| Formula | Space group | Case | Functional | Remark | Result |
|---|---|---|---|---|---|
| RuScTa2 | Immm | (100) surface, 9.5 Å slab | r2SCAN | - | avg. NN distance r_NN 2.619 Å; height difference between the highest and lowest nuclei in the film 8.334 Å; minimum nearest-neighbour distance 2.535 Å |
| C6Ti5Zr | C2/m | - | PBEsol | - | DOS within ~0.4 eV of E_F 0.163 states/eV per atom |
| F6Rb2Tc | P-3m1 | - | N12 | doubtful: the average over energy may be far from the value at the Fermi level itself, and can even change the other way | DOS within ~0.4 eV of E_F 0.931 states/eV per atom |
| HgZnO2 | R-3m | - | SevenNet-0+D3(BJ) (machine-learned potential) | - | volume per atom 13.8 A^3/atom |